Computed values

1. orthorhombic SrTm2S4 (Pnma, No. 62): r²SCAN energy cost of the most favourable interchange of two atoms of different species 1.64 eV
2. tetragonal Hf2Ni (I4/mcm, No. 140): r²SCAN energy cost of the most favourable interchange of two atoms of different species 2.10 eV